DFT results

HfZrC2 in R-3m / r2SCAN meta-GGA / bulk modulus 238 GPa
La<sub>8</sub>Bi<sub>3</sub>AsTe<sub>4</sub> in R-3m / r2SCAN+rVV10 / bulk modulus 58 GPa
Y<sub>3</sub>ZnC in Pnma / r2SCAN meta-GGA / bulk modulus 76 GPa
BaMg9In3 in C2/m / r2SCAN meta-GGA / bulk modulus 39 GPa